DFT results

MACE-MPA-0 (machine-learned potential) predicts that Ti₆Si₂C (P6̄2m, no. 189) has an elastic Debye temperature of 544.7 K.
DFT-HSE06 predicts that Al₂Zn₂Ca (I4/mmm, no. 139) has an elastic Debye temperature of 361.6 K.
DFT-PBEsol gives Nb₂ZrC₂ (Immm, no. 71) an elastic Debye temperature of 594.5 K.
MACE-MPA-0 (machine-learned potential) gives TiSiO₄ (I4₁md, no. 109) an elastic Debye temperature of 915.0 K.
DFT-PBEsol predicts that CsRbIn2As2O (Cm) has an elastic Debye temperature of 195.9 K.
DFT-HSE06 gives TaTi₂P (Cmcm, no. 63) an elastic Debye temperature of 465.9 K.
SevenNet-0 (machine-learned potential) predicts that In₃ScSi₄O₁₄ (R3̄m, no. 166) has an elastic Debye temperature of 643.2 K.
DFT-r2SCAN gives ScGe (P2₁/m, no. 11) an elastic Debye temperature of 436.5 K.
DFT-PBEsol gives Bi₂BaLi₄ (R3̄m, no. 166) an elastic Debye temperature of 222.6 K.
DFT-r2SCAN predicts that GaLuC (P2₁/m, no. 11) has an elastic Debye temperature of 402.6 K.
DFT-HSE06 predicts that Pb₄IrCo₃Nb₄ (P4̄3m, no. 215) has an elastic Debye temperature of 301.4 K.
DFT-PBEsol predicts that Cu₂SbTe₃ (Cc, no. 9) has an elastic Debye temperature of 137.4 K.
DFT-PBEsol gives Ti₂CAs (R3̄m, no. 166) an elastic Debye temperature of 396.3 K.
DFT-PBEsol gives Sn₃InIr₂Ca₂ (Cm, no. 8) an elastic Debye temperature of 257.7 K.
PET-OMAD-S (machine-learned potential) predicts that Cu2SnS2Se (Cmc21) has an elastic Debye temperature of 257.7 K.
DFT-PBEsol predicts that Ca3Ga4Si2 (C2/m) has an elastic Debye temperature of 396.1 K.